gaseous HfEt(NMe2)3, name: tris(dimethylamido)(ethyl)hafnium
functional: ωB97M-V//ωB97X-D3(BJ)
energy change of the cation on relaxation from the neutral geometry (with rearrangement): -0.76 eV

gaseous SiHFClI, name: chlorofluoroiodosilane
functional: ωB97M-V//ωB97X-D3(BJ)
energy of the relaxed cation relative to the cation at the neutral geometry: -0.38 eV

gaseous NbO2(OH), name: hydroxodioxoniobium
functional: ωB97M-V//ωB97X-D3(BJ)
energy of the relaxed cation relative to the cation at the neutral geometry: -0.49 eV
anion energy change on optimisation from the neutral molecule's geometry: -0.15 eV

gaseous SeOF3, name: trifluorooxoselenium
functional: ωB97M-V//ωB97X-D3(BJ)
energy of the relaxed cation relative to the cation at the neutral geometry: -2.03 eV
anion energy change on optimisation from the neutral molecule's geometry: -1.05 eV

gaseous Ti(OMe)2, name: dimethoxotitanium
functional: ωB97M-V//ωB97X-D3(BJ)
energy of the relaxed cation relative to the cation at the neutral geometry: -0.20 eV
anion energy change on optimisation from the neutral molecule's geometry: -0.04 eV

gaseous Hf(OMe)4(PH3), name: tetramethoxo(phosphine)hafnium
functional: ωB97M-V//ωB97X-D3(BJ)
energy change of the cation on relaxation from the neutral geometry (with rearrangement): -1.76 eV

gaseous YMe2, name: dimethylyttrium
functional: ωB97M-V//ωB97X-D3(BJ)
energy of the relaxed cation relative to the cation at the neutral geometry: -0.10 eV
anion energy change on optimisation from the neutral molecule's geometry: -0.02 eV

gaseous TiF4(AsH3), name: (arsine)tetrafluorotitanium
functional: ωB97M-V//ωB97X-D3(BJ)
E⁺(R_cation) − E⁺(R_neutral) for a cation made of weakly interacting fragments: -1.62 eV
anion energy change on optimisation from the neutral molecule's geometry: -1.04 eV

gaseous WCl5(C2H4), name: pentachloro(ethylene)tungsten
functional: ωB97M-V//ωB97X-D3(BJ)
energy of the relaxed cation relative to the cation at the neutral geometry: -0.20 eV
anion energy change on optimisation from the neutral molecule's geometry: -0.30 eV

gaseous Ir(OH)2, name: dihydroxoiridium
functional: ωB97M-V//ωB97X-D3(BJ)
remark: a ground state's spin is unsure; spin-contaminated
energy of the relaxed cation relative to the cation at the neutral geometry: -0.44 eV
anion energy change on optimisation from the neutral molecule's geometry: -0.37 eV

gaseous Mo(NH2)4, name: tetraamidomolybdenum
functional: ωB97M-V//ωB97X-D3(BJ)
energy of the relaxed cation relative to the cation at the neutral geometry: -0.12 eV

gaseous WCl, name: tungsten monochloride
functional: ωB97M-V//ωB97X-D3(BJ)
energy of the relaxed cation relative to the cation at the neutral geometry: -0.17 eV
anion energy change on optimisation from the neutral molecule's geometry: -0.04 eV

gaseous ZnH(OSiMe3), name: hydrido(trimethylsiloxo)zinc
functional: ωB97M-V//ωB97X-D3(BJ)
energy of the relaxed cation relative to the cation at the neutral geometry: -0.80 eV

gaseous Rh(iPr-amd), name: (N,N'-diisopropylacetamidinato)rhodium
functional: ωB97M-V//ωB97X-D3(BJ)
remark: a ground state's spin is unsure; spin-contaminated
energy of the relaxed cation relative to the cation at the neutral geometry: -0.21 eV

gaseous [ZnBr2]2, name: zinc dibromide dimer
functional: ωB97M-V//ωB97X-D3(BJ)
energy of the relaxed cation relative to the cation at the neutral geometry: -0.23 eV
E_anion(relaxed) − E_anion(vertical attachment) for an anion that rearranges: -1.35 eV

gaseous TaH4, name: tantalum tetrahydride
functional: ωB97M-V//ωB97X-D3(BJ)
energy of the relaxed cation relative to the cation at the neutral geometry: -0.11 eV
anion energy change on optimisation from the neutral molecule's geometry: -0.07 eV